Calculated properties

Si(111) with hydrogen termination, reaction Si2H6(g) + H* → Si2H5* + H2(g) (exchange with a surface group; the molecule's Si atom gives one of its own H atoms to the leaving group, and takes the surface's) at a surface Si atom, periodic cell with a 1.15 nm² cross section by r2SCAN+rVV10 (remark: not checked against measurements) -> energy change on reactant adsorption (adsorbed minus separated) -0.20 eV, E$_{rxn}$ (non-interacting reactants to non-interacting products) -0.29 eV, reaction energy from isolated reactants to adsorbed products (before desorption) -0.32 eV, volatile by-product desorption energy 0.03 eV
α-cristobalite SiO2(101) with 4.9 single silanols per nm², reaction O-ZrCl3* + H2O → O-ZrCl2(OH)* + HCl (co-reactant's ligand exchange; following O-H* + ZrCl4 → O-ZrCl3* + HCl; the grafted Zr is bonded to one O and one OH of the surface), 1.63 nm² cell by ωB97M-V//r2SCAN+rVV10 (remark: not checked against measurements) -> energy of adsorption before reaction, with negative values for bound states -0.99 eV, reaction energy with both reactants and products at infinite separation 0.27 eV, reaction energy from separated reactants to adsorbed products, before desorption -0.02 eV, energy of desorption of the gaseous product 0.29 eV
bare NiO(100), ligand transfer O* + SOCl2 → O-SOCl* + Cl*, which hands Cl to a top Ni atom (originally bonded to 5 O), 1.38 nm² cell by r2SCAN+rVV10 (remark: not checked against measurements; a surface atom is also pulled from its site) -> energy of adsorption before the reaction step (negative if bound) -2.11 eV
Ge(111) surface covered with adsorbed hydrogen, reaction Si2H6(g) + H* → Si2H5* + H2(g) (exchange with a surface group; the molecule's Si atom gives one of its own H atoms to the leaving group, and takes the surface's) at a surface Ge atom, 1.25 nm² slab cell by r2SCAN+rVV10 (remark: not checked against measurements) -> energy of adsorption before reaction, with negative values for bound states -0.20 eV, reaction energy with both reactants and products at infinite separation -0.42 eV, reaction energy from separated reactants to adsorbed products, before desorption -0.46 eV, energy of desorption of the gaseous product 0.04 eV
bare Pt(111), etch step HCl(g) → Cl (on 3 Pt) + H (on 1 Pt) (HCl breaking its H-Cl bond), 1.07 nm² cell by rev-vdW-DF2//r2SCAN+rVV10 (remark: not checked against measurements; its electronic state is in doubt) -> energy of adsorption before the reaction step (negative if bound) -0.25 eV, reaction energy ΔE$_r$ from the isolated reactants to the product -0.93 eV
otherwise H-passivated 4H-SiC(000-1) surface with bilayer-high steps, reaction GeH4(g) → GeH3* + H* (dissociative adsorption) at two neighbouring atoms of a step's edge (bare Si and bare Si), 2.62 nm² slab cell by r2SCAN+rVV10 (remark: not checked against measurements; a structure isn't fully relaxed; its electronic state is in doubt) -> energy of adsorption before reaction, with negative values for bound states -0.24 eV, overall reaction energy, from the separated reactants to the product -3.11 eV
OH-terminated β-Ga$_2$O$_3$(010) with 5.8 terminal OH/nm² plus 5.8 bridging OH/nm², reaction O-H* + GaMe3 → O-GaMe2* + CH4 (first ligand exchange), 1.37 nm² slab cell by r2SCAN+rVV10 (remark: not checked against measurements) -> energy of adsorption before reaction, with negative values for bound states -1.11 eV, reaction energy with both reactants and products at infinite separation -2.07 eV, reaction energy from separated reactants to adsorbed products, before desorption -2.28 eV, energy of desorption of the gaseous product 0.21 eV
(2×1) Si$_{0.5}$Ge$_{0.5}$(100) with one hydrogen atom chemisorbed on each atom of the surface dimers, etch step (*GeH)(*Si)2SiH + HCl(g) → (*GeH)(*Si)SiHCl + *SiH (HCl breaking the Si-Si back bond), Si site with initial bond lengths Si–H 1.49 Å, Si–Si 2.35 and 2.36 Å, Si–Ge 2.46 Å, cleavage of the 2.36 Å bond, 1.22 nm² surface cell by HSE06-D3(BJ)//r2SCAN+rVV10 (remark: not checked against measurements; one random arrangement of the alloy) -> energy change on adsorption of the intact reactant (negative if bound) -0.23 eV, energy of the product state with respect to the non-interacting reactants -0.29 eV
β-Si$_3$N$_4$(0001) terminated with 6.0 NH$_2$/nm² and 6.0 NH/nm², etch step (*N)2(*NH)Si(NH2) + H2O(g) → (*N)2(*NH)Si(OH) + NH3(g) (H2O replacing NH2), lateral cell area of 1.50 nm² by ωB97M-V//r2SCAN+rVV10 (remark: not checked against measurements) -> energy of adsorption before the reaction step (negative if bound) -0.39 eV, energy of the separated products relative to the separated reactants -0.68 eV, reaction energy from the separated reactants to the adsorbed products, before desorption -0.92 eV, ΔE$_{des}$ of the gaseous product 0.24 eV
H-covered diamond(111), reaction H(g) + H* → H2(g) (abstraction by a radical) at a surface C atom, 0.88 nm² slab cell by HSE06-D3(BJ)//r2SCAN+rVV10 with a ωB97M-V cluster correction (remark: not checked against measurements) -> energy of adsorption before reaction, with negative values for bound states 0.09 eV, reaction energy with both reactants and products at infinite separation -0.05 eV, reaction energy from separated reactants to adsorbed products, before desorption -0.12 eV, energy of desorption of the gaseous product 0.07 eV
TiN(111), with a full layer of O in the places of the next N, and H on one O in three, etch step *Ti + *OH + HCl(g) → *Ti-Cl + H2O(g) (HCl turning OH into H2O), lateral cell area of 0.93 nm² by rev-vdW-DF2//r2SCAN+rVV10 (remark: not checked against measurements) -> energy of adsorption before the reaction step (negative if bound) -0.53 eV, best-site net reaction energy including product desorption, relative to the separated reactants 0.05 eV
(100) surface of HfF$_4$ with one extra HfF$_4$ unit, ligand transfer F* + BCl3 → Cl* + BFCl2, which hands Cl to the added Hf atom (originally bonded to 6 F), lateral cell area of 1.52 nm² by r2SCAN+rVV10 (remark: not checked against measurements) -> energy of adsorption before the reaction step (negative if bound) -0.95 eV, energy of the separated products relative to the separated reactants -0.34 eV, reaction energy from the separated reactants to the adsorbed products, before desorption -0.68 eV, ΔE$_{des}$ of the gaseous product 0.34 eV